Crystal & Space group & System & Theory & Mean radial shift ⟨Δr⟩ of the defect's first neighbours (negative if inward) [Å] & Displacement d$_{max}$ of the most displaced host atom [Å] \\
\hline
TlAsTe$_2$ & #160 & neutral As antisite on the Te site (site 1 of 2), cell size N$_{atoms}$ = 28 & r²SCAN & -0.290 & 0.291 \\
Pd$_5$AuAs & #123 & neutral As vacancy, cell size N$_{atoms}$ = 28 & r²SCAN & -0.068 & 0.073 \\
PbPoMnO$_6$ & #149 & neutral O vacancy, cell size N$_{atoms}$ = 27 & r²SCAN & 0.092 & 0.439 \\
YZnRhGe$_2$ & #119 & neutral Y vacancy, cell size N$_{atoms}$ = 25 & r²SCAN & -0.004 & 0.069 \\
SrCoZnP & P4/nmm & neutral P vacancy, 32-atom cell & r²SCAN & 0.103 & 0.105 \\
Ba$_3$In$_3$Ga$_2$ & #194 & neutral In antisite on the Ga site, cell size N$_{atoms}$ = 32 & r²SCAN & 0.090 & 0.230 \\
Mg$_3$Zn$_8$Ga & #8 & neutral Zn vacancy (site 5 of 6), cell size N$_{atoms}$ = 36 & GGA-PBEsol & -0.140 & 0.226 \\
Rb$_2$NaAsF$_6$ & #225 & neutral Na antisite on the Rb site, cell size N$_{atoms}$ = 40 & GGA-PBEsol & -0.139 & 0.679 \\
Y$_2$Ir$_3$Ga & #194 & neutral Y vacancy, cell size N$_{atoms}$ = 36 & r²SCAN & -0.048 & 0.804 \\
Ni$_2$InSn & #25 & neutral Sn vacancy (site 3 of 3), cell size N$_{atoms}$ = 24 & r²SCAN & 0.109 & 0.368 \\
Zr$_3$TaWC$_5$ & #8 & neutral Zr vacancy (site 2 of 3), cell size N$_{atoms}$ = 30 & r²SCAN & 0.128 & 0.134 \\
In$_5$AlP$_2$As$_4$ & #156 & neutral P vacancy (next to 4 In), cell size N$_{atoms}$ = 48 & r²SCAN & -0.211 & 0.676 \\
Co3CuAl2 & P4mm & neutral Al vacancy (next to 4 Al, 6 Co and 4 Cu), 24-atom cell & GGA-PBEsol & -0.048 & 0.166 \\
TiAgAl$_2$ & #119 & neutral Al vacancy (site 2 of 2), cell size N$_{atoms}$ = 36 & r²SCAN & -0.033 & 0.083 \\
WMo14Al & P4/mmm & neutral Mo vacancy (site 3 of 5), 32-atom cell & r²SCAN & -0.020 & 0.023 \\
VNiGa & #194 & neutral Ga antisite on the Ni site, cell size N$_{atoms}$ = 36 & r²SCAN & 0.049 & 0.133 \\
ordered In$_{0.4}$Al$_{0.6}$P$_{0.2}$As$_{0.8}$ & #1 & neutral P antisite on the As site (site 2 of 4), cell size N$_{atoms}$ = 30 & GGA-PBEsol & -0.063 & 0.071 \\
TiWRu$_3$Co$_3$ & #115 & neutral Co vacancy (next to 2 Co, 6 Ru, 2 Ti and 2 W), cell size N$_{atoms}$ = 32 & r²SCAN & 0.003 & 0.050 \\
ZrTiN2 & P-3m1 & neutral Zr-on-Ti antisite (site 2 of 2), 48-atom cell & r²SCAN & 0.061 & 0.062 \\
Ca$_2$Pt$_2$Pd$_2$P$_3$ & #119 & neutral Ca antisite on the Pt site, cell size N$_{atoms}$ = 36 & r²SCAN & 0.069 & 0.290 \\
KAlSiO$_4$ & #82 & neutral Al vacancy, cell size N$_{atoms}$ = 28 & r²SCAN & 0.317 & 0.490 \\
ZnIn$_2$S$_4$ & #186 & neutral In vacancy (4-fold site), cell size N$_{atoms}$ = 42 & rev-vdW-DF2 & -0.342 & 0.406 \\
Pb$_4$SnSeTe$_4$ & #107 & neutral Pb vacancy (site 4 of 4), cell size N$_{atoms}$ = 30 & r²SCAN & 0.050 & 0.252 \\
AgIn2Ga9 & P4/mmm & neutral In vacancy, 24-atom cell & r²SCAN & -0.166 & 0.548 \\
Pt$_3$Cu$_2$ & #83 & neutral Cu antisite on the Pt site (next to 4 Cu and 8 Pt), cell size N$_{atoms}$ = 30 & r²SCAN & -0.032 & 0.050 \\
ZrI$_4$ & #15 & neutral I vacancy (site 3 of 4), cell size N$_{atoms}$ = 40 & r²SCAN+D3(BJ) & 0.387 & 0.506 \\
ordered YSc$_{1.5}$Al$_{0.5}$N$_3$ & #5 & neutral Y vacancy (site 1 of 2), cell size N$_{atoms}$ = 48 & r²SCAN & 0.107 & 0.227 \\
FePtPdNi5 & P4/mmm & neutral Pt vacancy, 32-atom cell & r²SCAN & -0.048 & 0.112 \\
ordered LaIr$_2$Ge$_{0.5}$Si$_{1.5}$ & #115 & neutral La vacancy, cell size N$_{atoms}$ = 30 & r²SCAN & -0.033 & 0.098 \\
nickeline (NiAs) & P63/mmc & neutral As vacancy, 32-atom cell & r²SCAN & 0.139 & 0.143 \\
K$_2$S$_2$O$_5$ & #11 & neutral O vacancy (site 1 of 3), cell size N$_{atoms}$ = 36 & r²SCAN & -0.245 & 0.251 \\
V4AuSiC2 & P-6m2 & neutral Si-on-Au antisite, 32-atom cell & r²SCAN & -0.017 & 0.042 \\